Simulation summary

•C≡Si_3 centre near the polar-face 4H-SiC/SiO2 interface, 0.8 Å into the 4H-SiC from interface 2, the C face, (000-1), of 4H-SiC against SiO2, total charge 0, reaction: C-H + H′2 → C-H′ + HH′ by r²SCAN + transition-state theory with a kT/h prefactor (remark: one path at one site in one model; the same calculation in HSE06 missed its lab check) → log10 of the zero-point-corrected forward rate per second (at 125 °C) -31.3, log10 of the zero-point-corrected forward rate per second (at 400 °C) -13.0, log10 of the zero-point-corrected reverse rate per second (at 125 °C) -30.1, log10 of the zero-point-corrected reverse rate per second (at 400 °C) -12.3
N dangling bond (back-bonded to two Si) near the nitrided SiO2/Si(110) interface, 0.3 Å into the amorphous SiO2 from interface 2, total charge +1, reaction: N-H + H in a bond of the channel → bare N + H2 by HISS + transition-state theory with a kT/h prefactor (remark: one path at one site in one model; a route with other bond changes is lower; not checked against measurements) → log10 of the zero-point-corrected forward rate per second (at 125 °C) -19.6, log10 of the zero-point-corrected forward rate per second (at 400 °C) -6.1